First-principles data

At the DFT-r2SCAN level, La2Cu3AgGa4 [P-4m2] shows a La-site Vzz of 5.86 ×10²¹ V/m², a quadrupole asymmetry parameter for lanthanum of 0.00, a La quadrupolar coupling constant CQ (absolute value) of 29.2 MHz, a highest ν_NQR(La) of 6.26 MHz, an Ag-site Vzz of -0.84 ×10²¹ V/m² and a quadrupole asymmetry parameter for silver of 0.00.